First-principles data

Formula	Space group	System	Theory	Remark	Result	experiment
infinite-layer CaCuO₂	-	N substitutional on O, sublattice concentration 1/16	r²SCAN	-	lattice constant a 3.828 Å; c-axis lattice parameter 3.184 Å; mean dopant–neighbour distance over the 2 closest atoms 1.867 Å; ΔV_atom/V_atom 0.339 %	-
WC-type niobium(III) nitride	-	Co substitutional on Nb, sublattice concentration 1/18	r²SCAN	-	ΔE_sub 3.89 eV	-
Mg₃ZrCu₈	P3m1, trigonal	Co substitutional on Cu (site 1 of 4), sublattice concentration 1/24	GGA-PBEsol	-	density of states N(E) averaged over approximately E_F ± 0.4 eV 0.506 states/eV per atom; electron spin polarization in an energy window around E_F -10.46 %; total spin magnetic moment of the cell 1.341 μ_B; maximum site-projected spin moment 1.099 μ_B	-
Zr₈Bi	I4/mmm, tetragonal	neutral Bi interstitial, in the zirconium-rich limit, using a cell of 27 atoms	HSE06	doubtful: it includes the strain energy of another functional's geometry	E_f 4.30 eV	-
chalcopyrite copper gallium ditelluride	-	In substitutional on Cu, sublattice concentration 1/8	MACE-MPA-0+D3(BJ) (machine-learned potential)	-	ΔE_sub 0.66 eV	-
Hf2NiAsP	P63/mmc	-	LDA	doubtful: it includes the strain energy of another functional's geometry	formation energy per atom -1.15 eV atom⁻¹	-
Ir2Co	-	(110) film, about 9 Å thick ({100} on the underlying cubic axes), with Rh for the outermost Co	rev-vdW-DF2	-	density of states N(E) averaged over approximately E_F ± 0.2 eV 1.302 states/eV per atom; electron spin polarization in an energy window around E_F -2.78 %; maximum site-projected spin moment 0.947 μ_B	-
Sc₃Ru₂Ga	P4/mmm, tetragonal	-	TM	-	density of states N(E) averaged over approximately E_F ± 0.4 eV 0.495 states/eV per atom	-
SrMg₂Ti₂O₇	Cm, monoclinic	-	r²SCAN	-	computed band gap E_g 1.23 eV	-
H₈CdC₄N₆S₄	P1̄, triclinic	neutral S-on-C antisite defect (2-fold site), 46-atom supercell, referenced to the pure elements	PET-OMat-S+D3(BJ) (machine-learned potential)	-	E_f 0.97 eV	-
Ga5AlAsSb5	Pm	Ge substituting for Ga (site 5 of 5), 1 in 20	HSE06	doubtful	ΔE_sub 1.26 eV	-
HfTa₂MoC₃	R3m, rhombohedral	-	r²SCAN	-	lattice constant a 3.120 Å; c-axis lattice parameter 30.79 Å; density ρ 12.90 g/cm³; avg. NN distance r_NN 2.198 Å; minimum nearest-neighbour distance 2.164 Å	-
Ni₃Cu₂	R3̄m, rhombohedral	(101̄1) slab, 4.3 Å thin film	PBEsol+DMFT	-	largest persistent d-electron local moment in the paramagnet 0.692 μ_B; max. d-shell μ_inst 1.033 μ_B; QP mass enhancement 3.510	-
Nb₂VSi₂	P4/mbm, tetragonal	(100) slab, 13.0 Å thin film	HISS	-	density of states N(E) averaged over approximately E_F ± 0.2 eV 0.236 states/eV per atom	-
NbTe₂Se	Pm, monoclinic	-	HSE06+D3(BJ)	-	computed band gap E_g 0.00 eV	-
Ti₂NbGe₂	P4/mbm, tetragonal	-	r2SCAN+SOC	-	density of states N(E) averaged over approximately E_F ± 0.4 eV 0.505 states/eV per atom	-
ordered Rb₀.₅K₁.₅NaAs	P3m1, trigonal	(112̄0) slab, 8.0 Å thin film	r2SCAN+rVV10	-	ionization potential 2.51 eV	-
germanium ditelluride	C2/c, monoclinic	(001) slab, 11.5 Å thin film	HSE12s	-	computed band gap E_g 1.11 eV	GeTe2 (phase not stated): optical gap = 0.81 eV (film, annealed at 160 °C, partly crystallised, Tauc plot)
CdSn₅O₆	P1, triclinic	Pb substitutional on Sn (site 3 of 5), sublattice concentration 1/15	r2SCAN+D3(BJ)	-	lattice constant a 5.407 Å; unit-cell edge length b 5.835 Å; c-axis lattice parameter 7.677 Å; mean dopant–neighbour distance over the 4 closest atoms 2.365 Å; ΔV_atom/V_atom 1.215 %	-
NbNi₈	-	slab cut parallel to the (100) plane, ~11 Å slab cut parallel to the {110} planes of the cubic parent structure	HSE06	-	density of states N(E) averaged over approximately E_F ± 0.2 eV 0.237 states/eV per atom; electron spin polarization in an energy window around E_F 19.36 %; maximum site-projected spin moment 0.939 μ_B	-
CaBiS₂Br	C2/m, monoclinic	As substitutional on S (4-fold site), sublattice concentration 1/12	optB88-vdW	doubtful: it includes the strain energy of another functional's geometry	ΔE_sub 2.56 eV	-
MnGa₂	P4/mmm, tetragonal	Mo substitutional on Mn, with 25% molybdenum	TASK	-	density of states N(E) averaged over approximately E_F ± 0.4 eV 0.335 states/eV per atom; electron spin polarization in an energy window around E_F -34.56 %; total spin magnetic moment of the cell 9.013 μ_B; maximum site-projected spin moment 3.615 μ_B	-
La₅Ag₄	C2/m, monoclinic	(010) slab, 4.0 Å thin film	GGA-PBEsol	-	computed band gap E_g 0.00 eV	-
V₃Cr₄	R3m, rhombohedral	(112̄0) slab, 8.1 Å thin film	SevenNet-l3i5 (machine-learned potential)	-	surface energy γ 2.98 J/m²	-